Relaxed structures from a DFT study of the Zn vacancy at the threading screw (c-type) dislocation in ZnO (P63mc)

They can include metastable forms and reference structures, such as a clean host or a free molecule. Learned potentials proposed many of the starting structures, and made any amorphous part.

The defect in the dipole's cell (O336Zn335, charge -1, net moment 1 μB), relaxed in r2SCAN:
671
Lattice="17.7143 -19.567 2.6031 20.9673 19.567 -2.603 0 0 10.4225" pbc="T T T"
O 27.652 12.116 -1.505
O 16.469 14.885 -1.461
O 18.053 12.098 -1.426
O 21.241 12.115 -1.289
O 24.451 12.121 -1.314
O 19.625 14.952 -1.207
Zn 14.757 10.254 -1.075
O 22.84 14.948 -1.136
Zn 16.399 7.481 -0.859
Zn 27.705 10.229 -0.929
Zn 16.385 13.009 -0.903
O 21.195 17.77 -0.902
Zn 26.109 7.412 -0.785
Zn 18.01 10.236 -0.811
Zn 19.624 7.429 -0.673
Zn 21.237 10.237 -0.692
Zn 24.474 10.235 -0.73
Zn 26.09 13.039 -0.724
Zn 19.61 13.054 -0.682
Zn 18.007 4.648 -0.577
Zn 22.873 7.426 -0.644
Zn 22.847 13.044 -0.622
Zn 17.968 15.863 -0.62
Zn 21.262 4.639 -0.472
Zn 24.535 4.614 -0.521
Zn 21.213 15.847 -0.456
O 32.017 1.844 -0.242
Zn 19.659 1.872 -0.223
Zn 22.928 1.858 -0.204
O 5.106 4.65 -0.13
Zn 1.819 0.908 0.042
Zn 33.781 0.895 0.038
Zn 37.2 0.904 0.039
Zn 5.083 0.897 0.067
O 33.937 4.598 0.117
O 8.291 4.774 0.079
Zn 14.621 -0.889 0.19
Zn 24.498 -0.885 0.173
Zn 8.294 0.853 0.178
O 9.759 2.124 0.166
O 29.348 -1.943 0.278
Zn 27.742 -0.819 0.324
O 9.986 7.461 0.42
Zn 16.356 -3.667 0.52
Zn 6.708 3.668 0.485
Zn 26.067 -3.639 0.617
O 11.642 4.643 0.604
O 30.744 4.663 0.61
O 11.593 10.269 0.573
O 30.953 -4.632 0.696
Zn 11.535 1.543 0.751
Zn 32.368 3.519 0.792
O 13.211 7.464 0.787
Zn 13.141 -3.594 0.854
Zn 9.819 3.923 0.918
Zn 8.272 6.581 0.852
O 29.232 7.458 0.891
O 14.811 10.267 0.907
Zn 27.637 -6.505 0.968
O 32.691 -1.909 1.025
O 27.631 10.247 1.049
O 8.281 -4.615 1.077
Zn 29.217 -3.741 1.075
O 13.446 1.989 1.087
O 14.837 4.691 1.14
O 16.43 7.459 1.121
O 16.434 13.052 1.074
Zn 11.567 -6.504 1.227
O 9.953 -1.713 1.188
Zn 30.863 -1.286 1.224
O 27.61 4.641 1.158
Zn 11.534 6.526 1.218
O 26.023 7.444 1.189
O 18.035 10.249 1.167
O 24.431 10.268 1.248
Zn 30.866 -6.493 1.324
Zn 30.905 6.475 1.298
O 19.627 7.416 1.306
O 22.841 7.424 1.337
O 21.233 10.253 1.288
O 19.634 13.087 1.298
O 26.042 13.09 1.258
Zn 9.952 -9.335 1.356
O 5.097 -4.617 1.383
O 29.302 1.808 1.413
O 18.007 4.598 1.405
Zn 13.137 9.343 1.382
O 22.833 13.083 1.357
O 18.036 15.919 1.361
Zn 9.974 -3.693 1.496
O 21.238 4.596 1.51
O 24.469 4.588 1.462
Zn 29.304 9.31 1.518
Zn 14.744 12.145 1.524
O 21.234 15.895 1.522
Zn 8.35 -6.517 1.598
Zn 32.5 -3.775 1.616
O 6.7 -1.808 1.562
O 35.671 -1.77 1.579
Zn 29.298 3.713 1.623
O 3.476 -1.805 1.704
O 16.37 1.764 1.67
O 26.143 1.754 1.679
Zn 13.148 3.825 1.655
Zn 27.691 6.514 1.698
Zn 14.754 6.585 1.653
Zn 16.369 9.345 1.693
Zn 27.667 12.08 1.733
O 19.621 1.793 1.76
O 22.885 1.782 1.78
Zn 26.066 9.307 1.791
Zn 17.998 12.113 1.807
Zn 16.387 14.905 1.759
Zn 17.981 6.511 1.901
Zn 19.611 9.303 1.88
Zn 22.845 9.306 1.917
Zn 21.22 12.113 1.941
Zn 24.455 12.118 1.916
Zn 6.753 -3.742 1.985
O 1.825 0.989 2.026
O 37.198 1.006 2.024
O 33.788 1.077 2.047
Zn 16.344 3.72 1.998
Zn 21.233 6.504 2.009
Zn 24.474 6.494 1.953
Zn 19.593 14.924 2.025
Zn 3.497 -3.731 2.14
O 17.945 -0.998 2.094
O 21.227 -0.99 2.096
O 5.106 0.989 2.057
Zn 26.134 3.688 2.067
Zn 22.832 14.91 2.094
O 14.581 -1.05 2.225
O 24.511 -1 2.156
Zn 33.981 -0.91 2.183
O 8.336 1.015 2.18
Zn 19.604 3.723 2.184
Zn 22.867 3.71 2.203
O 27.802 -1.061 2.33
Zn 8.25 -0.924 2.263
Zn 11.057 -0.647 2.254
Zn 27.849 0.909 2.327
Zn 14.647 0.957 2.288
Zn 21.197 17.697 2.329
O 19.553 -14.925 2.396
O 19.583 -3.76 2.376
O 22.839 -3.756 2.411
Zn 5.1 -0.954 2.411
Zn 1.847 -0.944 2.435
Zn 37.264 -0.937 2.395
O 16.267 -14.937 2.457
O 16.33 -3.758 2.499
Zn 17.985 0.943 2.461
Zn 21.254 0.944 2.502
Zn 24.543 0.95 2.505
O 6.735 3.758 2.477
O 17.935 -12.15 2.594
O 21.192 -12.128 2.582
O 19.574 -9.338 2.626
O 17.96 -6.542 2.604
O 21.202 -6.534 2.563
O 26.089 -3.743 2.596
O 24.416 -12.076 2.716
O 16.333 -9.362 2.731
O 22.812 -9.31 2.674
O 24.455 -6.529 2.68
O 11.532 1.119 2.691
O 14.676 -12.153 2.766
O 14.726 -6.58 2.803
O 13.087 -3.799 2.843
Zn 19.592 -1.834 2.809
Zn 22.863 -1.827 2.842
Zn 3.455 1.824 2.764
Zn 35.518 1.798 2.766
O 32.337 3.715 2.775
O 8.34 6.567 2.829
Zn 17.922 -15.893 2.948
O 26.072 -9.318 2.872
O 27.692 -6.52 2.947
Zn 16.312 -1.812 2.855
Zn 6.692 1.826 2.893
O 9.94 3.851 2.871
Zn 21.178 -15.889 2.958
O 13.096 -9.329 2.987
O 29.309 -3.716 3.05
Zn 26.129 -1.796 2.999
O 9.984 9.318 3.024
Zn 14.663 -15.928 3.071
Zn 19.571 -13.098 3.149
O 11.456 -12.123 3.075
Zn 17.98 -4.635 3.12
Zn 21.209 -4.628 3.076
O 31.08 -1.168 3.084
Zn 32.207 1.747 3.137
Zn 5.074 4.627 3.088
Zn 16.333 -13.117 3.231
Zn 22.797 -13.084 3.214
Zn 19.593 -7.456 3.223
O 11.495 -6.509 3.208
Zn 24.44 -4.618 3.186
Zn 9.805 1.92 3.207
O 11.595 6.493 3.201
Zn 17.977 -10.298 3.275
Zn 21.194 -10.271 3.254
O 9.883 -9.311 3.335
Zn 16.387 -7.486 3.334
Zn 22.81 -7.43 3.267
O 30.926 -6.484 3.309
Zn 14.782 -4.683 3.31
Zn 34.021 4.575 3.289
O 30.84 6.496 3.281
Zn 14.749 -10.302 3.449
Zn 24.402 -10.225 3.385
Zn 13.205 -1.937 3.406
Zn 8.24 4.68 3.382
O 13.2 9.291 3.363
Zn 13.102 -13.144 3.466
Zn 26.029 -7.433 3.458
Zn 27.63 -4.617 3.482
O 9.773 -3.835 3.467
Zn 29.315 -1.747 3.501
O 29.247 9.31 3.499
O 14.817 12.103 3.505
Zn 27.641 -10.232 3.647
Zn 13.166 -7.467 3.625
O 8.254 -6.547 3.578
O 32.585 -3.707 3.586
O 13.138 3.585 3.625
O 29.096 3.871 3.594
O 14.785 6.455 3.629
Zn 9.919 7.448 3.637
O 27.598 6.559 3.681
O 16.409 9.279 3.672
O 27.634 12.108 3.713
O 16.478 14.887 3.731
Zn 11.547 -10.285 3.758
Zn 29.253 -7.413 3.767
Zn 11.55 -4.627 3.805
Zn 30.901 4.595 3.844
O 26.022 9.326 3.771
Zn 11.537 10.265 3.805
O 18.044 12.087 3.784
Zn 30.856 -4.595 3.917
O 30.545 1.197 3.922
Zn 11.469 4.638 3.855
O 18.003 6.458 3.881
O 24.427 6.469 3.936
O 19.63 9.274 3.858
O 22.834 9.295 3.898
O 21.236 12.116 3.922
O 24.441 12.142 3.896
Zn 9.953 -7.462 3.992
O 6.683 -3.647 3.975
O 11.356 -1.38 3.964
O 16.375 3.644 3.977
O 21.223 6.469 3.988
Zn 13.12 7.442 4.034
O 19.63 14.941 4.007
O 3.472 -3.673 4.12
O 26.027 3.642 4.062
Zn 29.308 7.431 4.103
Zn 14.75 10.245 4.139
O 22.843 14.955 4.076
O 8.184 -0.794 4.244
O 34.135 -0.776 4.168
O 19.598 3.67 4.163
O 22.818 3.664 4.184
Zn 9.563 -2.142 4.341
Zn 32.417 -1.824 4.295
O 14.62 0.841 4.289
O 27.497 0.755 4.334
Zn 12.779 1.726 4.34
Zn 28.887 2.11 4.318
Zn 14.69 4.608 4.332
Zn 16.352 7.429 4.348
Zn 27.69 10.224 4.291
Zn 16.38 13.017 4.3
O 21.213 17.765 4.313
Zn 8.275 -4.764 4.356
O 1.858 -0.885 4.415
O 5.06 -0.875 4.391
O 37.324 -0.875 4.372
O 17.948 0.888 4.439
Zn 26.042 7.479 4.437
Zn 17.987 10.222 4.397
O 21.201 0.888 4.482
O 24.413 0.871 4.485
Zn 27.604 4.77 4.467
Zn 19.593 7.426 4.535
Zn 21.218 10.239 4.52
Zn 24.446 10.263 4.485
Zn 19.6 13.043 4.53
Zn 26.083 13.054 4.49
Zn 5.102 -4.655 4.608
Zn 17.947 4.634 4.636
Zn 22.836 7.44 4.568
Zn 22.835 13.052 4.593
Zn 17.97 15.841 4.603
O 3.513 1.877 4.747
O 35.7 1.907 4.744
Zn 21.212 4.645 4.738
Zn 24.453 4.641 4.682
O 16.36 -1.877 4.845
O 19.607 -1.879 4.792
O 22.867 -1.882 4.825
Zn 35.649 -1.852 4.789
Zn 16.254 1.853 4.798
Zn 21.214 15.843 4.758
O 17.921 -15.811 4.928
O 21.19 -15.815 4.939
Zn 3.463 -1.876 4.942
Zn 6.672 -1.87 4.88
O 6.809 1.865 4.879
O 14.648 -15.814 5.046
O 26.159 -1.878 4.989
Zn 19.571 1.87 4.978
Zn 22.823 1.871 5.015
Zn 26.04 1.865 4.974
O 19.58 -13.044 5.128
O 17.97 -4.658 5.101
O 21.224 -4.655 5.058
O 10.135 1.889 5.138
O 32.629 2.131 5.145
O 5.142 4.644 5.073
O 16.323 -13.05 5.209
O 22.825 -13.031 5.196
O 21.212 -10.243 5.234
O 19.596 -7.452 5.203
O 22.843 -7.436 5.247
O 24.488 -4.651 5.17
Zn 37.301 0.903 5.241
Zn 17.883 -17.743 5.345
O 17.976 -10.27 5.253
O 16.378 -7.501 5.313
O 14.795 -4.775 5.291
Zn 17.992 -0.891 5.314
Zn 21.236 -0.902 5.321
Zn 1.869 0.907 5.252
Zn 5.135 0.896 5.285
Zn 34.1 0.893 5.28
O 34.095 4.748 5.271
O 13.076 -13.055 5.442
O 14.718 -10.262 5.429
O 24.45 -10.224 5.364
O 26.09 -7.447 5.438
O 13.331 -2.123 5.384
Zn 24.491 -0.896 5.372
Zn 14.789 -0.845 5.403
Zn 8.483 0.892 5.383
O 8.401 4.654 5.353
O 27.735 -4.65 5.464
O 29.497 -1.807 5.518
Zn 19.551 -14.955 5.624
O 13.102 -7.463 5.61
Zn 19.604 -3.682 5.607
Zn 22.839 -3.682 5.642
Zn 27.753 -0.826 5.553
O 10.001 7.448 5.618
Zn 16.298 -14.972 5.689
O 11.492 -10.264 5.74
O 29.328 -7.452 5.749
Zn 16.372 -3.668 5.71
Zn 30.902 1.43 5.737
Zn 6.732 3.665 5.715
Zn 17.963 -12.159 5.824
Zn 21.184 -12.129 5.812
Zn 17.99 -6.494 5.828
Zn 21.208 -6.486 5.795
O 11.45 -4.643 5.804
Zn 26.068 -3.661 5.833
O 11.633 4.642 5.83
O 30.8 4.66 5.841
O 11.595 10.254 5.785
Zn 19.588 -9.315 5.856
Zn 22.802 -9.292 5.909
Zn 24.439 -6.479 5.912
O 30.963 -4.645 5.901
Zn 14.737 -12.162 5.98
Zn 24.387 -12.097 5.961
Zn 16.383 -9.36 5.961
O 9.881 -7.461 5.976
Zn 11.558 -1.541 5.962
Zn 8.327 6.497 6.047
O 13.201 7.443 6.012
Zn 26.035 -9.301 6.101
Zn 14.813 -6.586 6.052
Zn 13.27 -3.923 6.131
Zn 9.953 3.59 6.065
Zn 32.585 3.829 6.086
O 29.23 7.475 6.088
O 14.809 10.254 6.118
Zn 13.161 -9.341 6.216
Zn 27.658 -6.485 6.172
Zn 29.273 -3.654 6.219
Zn 11.553 -12.152 6.313
O 8.259 -4.69 6.332
O 9.651 -1.988 6.286
O 32.632 -1.867 6.264
O 29.04 1.981 6.307
O 14.814 4.609 6.306
O 16.414 7.433 6.326
O 27.646 10.286 6.271
O 16.451 13.015 6.278
Zn 11.557 -6.527 6.41
O 13.137 1.712 6.415
O 27.623 4.689 6.437
O 26.027 7.469 6.416
O 18.035 10.228 6.374
Zn 11.522 6.498 6.455
Zn 30.906 6.512 6.486
O 19.628 7.415 6.516
O 22.842 7.431 6.549
O 21.236 10.256 6.5
O 24.435 10.281 6.464
O 19.637 13.085 6.511
O 26.055 13.108 6.47
Zn 9.956 -9.34 6.565
Zn 30.863 -6.491 6.554
O 5.097 -4.603 6.589
O 18.004 4.607 6.621
Zn 13.139 9.325 6.593
O 22.841 13.091 6.571
O 18.034 15.92 6.588
Zn 13.118 3.691 6.723
O 21.24 4.602 6.721
O 24.464 4.6 6.665
Zn 29.311 9.328 6.729
Zn 14.747 12.135 6.727
O 21.24 15.901 6.736
Zn 8.34 -6.584 6.846
Zn 32.502 -3.757 6.781
O 35.703 -1.804 6.777
Zn 30.903 -1.079 6.776
O 16.394 1.809 6.797
Zn 14.743 6.511 6.827
Zn 9.945 -3.825 6.854
O 3.49 -1.798 6.926
O 6.731 -1.763 6.855
Zn 29.328 3.793 6.886
Zn 16.364 9.322 6.895
O 19.62 1.803 6.963
O 22.875 1.795 7
O 26.141 1.764 6.953
Zn 27.698 6.574 6.953
Zn 26.078 9.341 7.012
Zn 18.013 12.088 7.019
Zn 16.421 14.848 6.987
Zn 17.978 6.519 7.111
Zn 19.617 9.3 7.092
Zn 22.85 9.314 7.131
Zn 24.469 12.136 7.128
Zn 6.753 -3.718 7.187
O 1.875 0.989 7.238
O 37.297 0.996 7.231
Zn 16.342 3.742 7.219
Zn 21.234 6.509 7.222
Zn 24.475 6.505 7.169
Zn 21.228 12.118 7.154
Zn 19.601 14.924 7.234
O 17.966 -17.682 7.326
O 17.969 -0.984 7.304
O 21.229 -0.981 7.306
O 5.152 1.001 7.271
O 34.094 1.02 7.266
Zn 26.123 3.709 7.285
Zn 22.845 14.922 7.305
Zn 3.499 -3.726 7.359
O 14.742 -1.012 7.407
O 24.486 -0.99 7.358
Zn 34.027 -0.933 7.376
O 31.089 0.75 7.429
O 8.52 1.055 7.42
Zn 19.606 3.731 7.391
Zn 22.869 3.722 7.425
Zn 8.447 -0.952 7.481
Zn 12.041 0.638 7.478
Zn 14.843 0.925 7.493
Zn 21.198 17.709 7.536
O 19.588 -14.919 7.605
O 19.593 -3.753 7.589
O 22.839 -3.755 7.623
O 27.772 -0.995 7.554
Zn 5.115 -0.94 7.639
Zn 37.277 -0.945 7.601
Zn 27.922 1.019 7.633
O 16.327 -14.912 7.67
O 16.344 -3.756 7.702
Zn 1.858 -0.942 7.652
Zn 17.991 0.958 7.66
Zn 21.246 0.951 7.716
Zn 24.526 0.954 7.725
O 6.758 3.759 7.696
O 17.962 -12.137 7.804
O 21.214 -12.132 7.793
O 19.588 -9.337 7.837
O 17.971 -6.54 7.811
O 21.21 -6.538 7.775
O 26.079 -3.744 7.813
O 24.458 -12.124 7.938
O 16.354 -9.341 7.941
O 22.83 -9.327 7.888
O 24.455 -6.534 7.892
O 11.55 -1.123 7.911
O 14.728 -12.095 7.962
O 14.745 -6.567 8.03
Zn 19.605 -1.828 8.027
Zn 3.5 1.833 7.974
Zn 6.783 1.811 8.045
Zn 35.681 1.808 8.047
O 32.455 3.743 8.037
O 8.358 6.574 8.024
O 26.074 -9.338 8.08
O 13.144 -3.849 8.083
Zn 16.383 -1.825 8.127
Zn 22.854 -1.827 8.056
O 10.006 3.799 8.055
Zn 17.96 -15.89 8.16
Zn 21.206 -15.888 8.167
O 13.103 -9.313 8.197
O 27.68 -6.558 8.15
O 29.274 -3.803 8.199
Zn 26.096 -1.793 8.176
Zn 32.486 1.757 8.24
Zn 14.724 -15.908 8.268
O 11.477 -12.099 8.297
Zn 17.994 -4.637 8.322
Zn 21.213 -4.633 8.289
Zn 5.1 4.624 8.311
Zn 16.356 -13.097 8.437
Zn 19.589 -13.095 8.361
Zn 22.814 -13.094 8.43
Zn 19.6 -7.457 8.435
O 11.492 -6.491 8.395
Zn 24.432 -4.624 8.402
Zn 13.278 -1.921 8.433
O 11.596 6.507 8.437
Zn 17.99 -10.29 8.489
Zn 21.203 -10.275 8.466
O 9.885 -9.284 8.547
Zn 22.814 -7.444 8.478
O 30.919 -6.497 8.534
Zn 8.306 4.674 8.52
O 30.844 6.472 8.468
Zn 24.416 -10.264 8.594
Zn 16.407 -7.478 8.561
Zn 14.84 -4.685 8.596
Zn 9.893 1.936 8.613
Zn 34.128 4.603 8.565
O 13.203 9.31 8.575
Zn 13.168 -13.04 8.694
Zn 14.768 -10.261 8.666
Zn 26.019 -7.458 8.668
Zn 27.603 -4.665 8.68
Zn 29.157 -1.889 8.696
O 30.988 -1.435 8.657
O 13.326 3.835 8.694
O 29.254 9.286 8.708
O 14.822 12.111 8.711
Zn 13.165 -7.45 8.827
O 8.302 -6.454 8.822
O 32.624 -3.826 8.753
O 9.947 -3.585 8.825
O 14.84 6.545 8.809
Zn 27.643 -10.253 8.857
O 29.313 3.512 8.862
O 27.671 6.438 8.925
Zn 9.919 7.452 8.858
O 16.429 9.316 8.876
Zn 11.55 -10.256 8.974
Zn 29.249 -7.428 8.98
Zn 11.545 4.621 9.027
O 26.052 9.281 8.988
Zn 11.535 10.267 9.014
Zn 11.615 -4.64 9.059
Zn 30.845 -4.588 9.118
Zn 30.965 4.59 9.055
O 24.46 6.446 9.147
O 18.027 6.47 9.094
O 19.644 9.277 9.071
O 22.849 9.284 9.11
Zn 9.968 -7.439 9.225
O 6.715 -3.64 9.166
O 11.745 1.383 9.183
O 16.421 3.648 9.211
O 21.249 6.464 9.201
Zn 13.14 7.457 9.225
O 3.493 -3.668 9.338
O 26.099 3.618 9.262
Zn 29.335 7.413 9.339
O 34.123 -0.79 9.374
O 19.645 3.668 9.372
O 22.875 3.66 9.403
Zn 6.739 -7.429 9.543
Zn 8.395 -4.609 9.527
Zn 32.578 -1.992 9.488
Zn 10.292 -1.725 9.539
O 8.461 -0.834 9.484
O 14.926 0.796 9.475
O 1.873 -0.886 9.632
O 5.135 -0.884 9.617
O 37.314 -0.868 9.582
O 18.056 0.879 9.641
O 27.933 0.856 9.613
Zn 13.541 2.14 9.566
Zn 27.799 4.569 9.612
Zn 14.825 4.761 9.586
O 21.283 0.89 9.697
O 24.557 0.882 9.704
Zn 5.141 -4.632 9.821
O 19.595 -1.874 10.01
O 22.877 -1.871 10.04
Zn 6.827 -1.849 9.986
Zn 35.646 -1.837 10.015
Zn 29.737 1.822 9.962
O 3.464 1.875 9.957
O 6.722 1.88 10.035
O 35.514 1.854 10.033
O 17.956 -15.809 10.144
O 21.214 -15.807 10.149
Zn 3.504 -1.864 10.143
O 16.295 -1.864 10.113
Zn 26.272 1.828 10.111
Zn 16.436 1.871 10.118
O 26.164 -1.854 10.171
O 14.703 -15.813 10.259
O 19.585 -13.032 10.341
O 17.948 -4.649 10.306
O 21.218 -4.647 10.27
O 16.333 -13.033 10.42
O 22.83 -13.033 10.41
O 21.208 -10.237 10.446
O 19.584 -7.442 10.416
O 24.486 -4.64 10.384
O 12.974 -1.887 10.364
O 17.964 -10.247 10.469
O 16.34 -7.455 10.538
O 22.838 -7.431 10.458
Zn 17.964 -0.894 10.532
Zn 21.234 -0.902 10.536
Zn 17.951 -17.739 10.57
O 14.717 -10.247 10.646
O 24.445 -10.227 10.572
O 26.074 -7.456 10.649
O 14.692 -4.658 10.567
O 13.102 -13.048 10.674
O 27.703 -4.68 10.667
Zn 19.58 -14.942 10.837
O 27.696 -10.247 10.84
O 13.086 -7.454 10.808
Zn 19.591 -3.681 10.818
Zn 16.345 -14.95 10.895
Zn 22.835 -3.675 10.855
Zn 17.971 -12.138 11.036
Zn 21.193 -12.124 11.024
O 11.49 -10.264 10.952
O 29.318 -7.448 10.963
Zn 17.979 -6.483 11.048
Zn 21.203 -6.481 11.007
O 11.461 -4.645 11.032
Zn 19.587 -9.305 11.069
Zn 22.803 -9.289 11.117
Zn 24.434 -6.471 11.122
Zn 14.76 -12.138 11.209
Zn 24.402 -12.105 11.16
Zn 16.372 -9.322 11.177
O 9.89 -7.451 11.202
Zn 14.759 -6.505 11.25
Zn 26.027 -9.308 11.313
Zn 13.155 -9.324 11.43
Zn 11.55 -12.153 11.519
O 17.891 -17.696 12.554
